First-principles data

[PBEsol+DMFT] CoPd3 (#123), -1% equibiaxial strain in (001): max. long-lived d moment (PM state) = 1.863 Bohr magnetons, maximum instantaneous local moment of a d shell = 2.003 Bohr magnetons
[PBEsol+DMFT] MnCoNiCd (#216): max. long-lived d moment (PM state) = 3.615 Bohr magnetons, maximum instantaneous local moment of a d shell = 3.746 Bohr magnetons